Calculated properties

C8H6Se2 (space group P21/c), on the lattice of C8H6S2
functional: optB88-vdW
calculated band gap: 2.20 eV

Mo2V2C3 (space group R3m)
functional: PET-OMAD-S (machine-learned potential)
remark: without LO-TO splitting
top optical phonon: 698 cm-1

HfRh5 (space group Cmmm), at 4 GPa
functional: PET-OMAD-S (machine-learned potential)
volume: 14.1 Å³/atom

Cu5Cd2Al (space group I4/mmm)
functional: vdW-DF3-opt2
calculated band gap: 0.00 eV

Ba2PtNi3 (space group R-3m)
functional: PBEsol+DMFT
largest lasting moment of a d shell in the paramagnet: 0.088 μB
largest instantaneous moment of a d shell: 0.928 μB
mass enhancement of the quasiparticles: 1.405

MgMn5Te6 (space group P3m1)
functional: DFT-r2SCAN
mean electron mass: 2.29 m_e

Y3PdZn2 (space group P4/mmm)
functional: r2SCAN+rVV10
density of states within about 0.2 eV of the Fermi level: 0.627 states/eV per atom

FeMnSe3 (space group P21/m)
functional: DFT-PBEsol
net moment: 0.77 μB/atom

TaPt (space group Pm-3m)
functional: GAM
remark: without LO-TO splitting
top optical phonon: 103 cm-1

Zr3CuP (space group Cmcm)
functional: DFT-HSE06
energy of formation: -0.68 eV/atom

Ca2Pd6Ga (space group C2/m), -1% uniaxial strain along [100]
functional: DFT-HSE06
calculated band gap: 0.00 eV

In3Ga2P2As3 (space group Imm2), -2.4% biaxial strain in the (010) plane
functional: DFT-HSE06
strain normal to the (010) plane: 1.571 %

CdZnTiSe4 (space group I-4)
functional: DFT-PBEsol
energy of formation: -0.67 eV/atom

Hg3Sn3S2Te4 (space group P4mm)
functional: DFT-PBEsol
density of states within about 0.4 eV of the Fermi level: 0.342 states/eV per atom

BaSb5O8 (space group P4/m)
functional: r2SCAN-L
calculated band gap: 0.00 eV

MgNi5 (space group Cmmm)
functional: DFT-HSE06
net moment: 0.54 μB/atom

IrCoNi2Al4 (space group Pmm2)
functional: DFT-r2SCAN
lattice constant a: 2.880 Å
lattice constant b: 4.108 Å
lattice constant c: 8.208 Å
density: 8.147 g/cm³
mean distance to the nearest neighbour: 2.475 Å

VNi5 (space group F-43m)
functional: DFT-HSE06
volume: 11.0 Å³/atom

VAu3 (space group Pm-3m), on the lattice of VRh3
functional: DFT-r2SCAN
elastic constant C12: 442.4 GPa
elastic constant C44: 125.8 GPa
largest spin moment on one atom: 2.701 μB
Poisson's ratio (Hill average): 0.430

Rb3OsS4 (space group I4/mmm)
functional: MACE-MPA-0 (machine-learned potential)
remark: doubtful: it relaxed to a cell whose proportions differ from the given one's by over 8%
volume: 32.7 Å³/atom

La2NiAlO6 (space group R-3)
functional: TASK
net moment: 0.10 μB/atom

NbPt4Se10 (space group C2/m)
functional: r2SCAN+rVV10
density: 8.281 g/cm³
mean distance to the nearest neighbour: 2.525 Å
lattice constant b: 3.686 Å
lattice constant c: 13.92 Å
β of the conventional cell: 94.89 °
mean distance from the Nb site to its 6 nearest neighbours: 2.604 Å

SrCaY4O8 (space group F-43m)
functional: DFT-r2SCAN
hole mass (harmonic mean over directions): 1.618 m_e
shear modulus (Hill average): 44.43 GPa
Young's modulus (Hill average): 118.5 GPa
elastic constant C11: 157.9 GPa
elastic constant C12: 98.84 GPa

Ru5Co (space group Cmmm)
functional: DFT-PBEsol
volume: 12.8 Å³/atom